Computed values

Q: What does PBE+D3(BJ) give for a sheet of ScSbSTe2 in R3m (2 layers)?
A: The cleavage energy is 0.8 J/m2.

Task: estimate the PBE+D3(BJ) result for an atomically thin sheet of SnTiSe4 in C2/m, #12 (1-layer).
Answer: cleavage energy 0.4 J/m2

Task: estimate the DFT-LDA result for an atomically thin sheet of GeBi2Te4 in R-3m, #166 (2-layer stack).
Answer: cleavage energy 0.3 J/m2

Task: estimate the PBE+D3(BJ) result for an atomically thin sheet of HfSTe in P3m1, #156 (4-layer stack).
Answer: cleavage energy 0.5 J/m2

Q: What does PBE+D3(BJ) give for an atomically thin sheet of Bi2MnSe2Te2 in R-3m, #166 (2-layer stack)?
A: The cleavage energy is 0.4 J/m2.